First-principles data

Cs2Ga3 (space group I4/mmm) by r2SCAN => average Bader charge of Cs 0.65 e, average Bader charge of Ga -0.43 e
KAcO$_{2}$ (space group R$\bar{3}$m, rhombohedral) by r2SCAN => average Bader charge of K 0.81 e, average Bader charge of Ac 2.16 e, average Bader charge of O -1.49 e
BeIn$_{2}$I$_{4}$ (space group P2$_{1}$, monoclinic) by r²SCAN+rVV10 => average Bader charge of Be 1.62 e, average Bader charge of In 0.67 e, average Bader charge of I -0.74 e
Sr2AgAs (space group Amm2) by r²SCAN+rVV10 => average Bader charge of Sr 1.35 e, average Bader charge of Ag -1.04 e, average Bader charge of As -1.67 e
Cr$_{4}$O(PO$_{4}$)$_{2}$ (space group P2$_{1}$/c, monoclinic) by r²SCAN+U => average Bader charge of Cr 1.50 e, average Bader charge of P 3.87 e, average Bader charge of O -1.53 e
Mg$_{2}$PdSi$_{2}$ (space group C2/m, monoclinic) by r2SCAN => average Bader charge of Mg 1.61 e, average Bader charge of Pd -1.48 e, average Bader charge of Si -0.87 e
K3Bi2NpS6 (space group C2/m) by r²SCAN+rVV10 => average Bader charge of K 0.80 e, average Bader charge of Bi 1.37 e, average Bader charge of Np 1.89 e, average Bader charge of S -1.17 e
AuAs2 (space group Pnnm) by r2SCAN => average Bader charge of Au -0.24 e, average Bader charge of As 0.12 e
AgCu$_{3}$Ta$_{4}$O$_{12}$ (space group Im$\bar{3}$, cubic) by r2SCAN => average Bader charge of Ag 0.70 e, average Bader charge of Cu 0.85 e, average Bader charge of Ta 2.99 e, average Bader charge of O -1.27 e
Na2RuH2F8 (space group C2/m) by r2SCAN => average Bader charge of Na 0.92 e, average Bader charge of Ru 2.22 e, average Bader charge of H 0.76 e, average Bader charge of F -0.70 e
MgPtZn$_{4}$ (space group F$\bar{4}$3m, cubic) by r2SCAN => average Bader charge of Mg 1.64 e, average Bader charge of Pt -1.41 e, average Bader charge of Zn -0.06 e
CoSb(PO$_{4}$)$_{2}$ (space group P$\bar{1}$, triclinic) by r²SCAN+U => average Bader charge of Co 1.49 e, average Bader charge of Sb 2.65 e, average Bader charge of P 3.87 e, average Bader charge of O -1.49 e
ThReB$_{4}$ (space group Cmmm, orthorhombic) by r2SCAN => average Bader charge of Th 1.92 e, average Bader charge of Re 0.25 e, average Bader charge of B -0.54 e
TlHP$_{2}$O$_{7}$ (space group P2$_{1}$/c, monoclinic) by r2SCAN => average Bader charge of Tl 1.87 e, average Bader charge of H 0.66 e, average Bader charge of P 3.88 e, average Bader charge of O -1.47 e
Ca3Ga2Si3 (space group Cmcm) by r2SCAN => average Bader charge of Ca 1.36 e, average Bader charge of Ga -0.61 e, average Bader charge of Si -0.95 e
YScPtAu (space group F$\bar{4}$3m, cubic) by r2SCAN => average Bader charge of Y 1.76 e, average Bader charge of Sc 1.65 e, average Bader charge of Pt -1.89 e, average Bader charge of Au -1.52 e